scandium-doped wurtzite GaN, 33.3% of cation sites, column-ordered along the c direction (stress-free, Ga32Sc16N48 cell, single domain) was studied in r2SCAN+rVV10 (remark: not checked against measurements), where its e33 equals 1.59 C/m2, its e31 equals -0.52 C/m2, its e15 equals -0.28 C/m2 and its substrate-clamped piezoelectric coefficient (e31,f) equals -1.29 C/m2.
Within rev-vdW-DF2, the reaction Co(CH2CHCH2)(CO)3(g) + Al(CH3)3(g) → CoAl(s) + 3 C2H2(g) + 3 CO(g) + 4 H2(g) (remark: this method missed its lab check, putting depositions too far uphill) is found to have a reaction energy (electronic) of 9.50 eV, a reaction Gibbs energy at 200 °C with all gaseous species at partial pressures of 1 bar of 3.58 eV, a reaction Gibbs energy at 300 °C with all gaseous species at partial pressures of 1 bar of 2.56 eV and a reaction Gibbs energy at 400 °C with all gaseous species at partial pressures of 1 bar of 1.54 eV.
Within r2SCAN+rVV10, SiMe3Cl adsorbed on bare β-Ga2O3(010) (coverage 0.73 per nm², intact) (remark: the surface is metastable, as it has a lower form; at best metastable, as a reacted form is lower in r2SCAN+rVV10) is found to have a length of the shortest adsorbate-to-surface Cl-Ga bond of 2.44 Å, a maximum change in Si–Cl bond length upon adsorption of 0.080 Å and a maximum change in Si–C bond length upon adsorption of -0.016 Å.
Within r2SCAN+rVV10, ClF3 on amorphous InGaZnO4 with 6.9 OH/nm² (coverage 0.86 per nm², reacted: split into OF2Cl (with O from the surface, on In) and F (on In), 1 Cl-F bond opened) (remark: not checked against measurements; one small patch, and a learned potential made the glass; the surface is metastable, as it has a lower form; other products may be lower) is found to have a reactive adsorption energy from the gas (negative if exothermic) of -2.45 eV.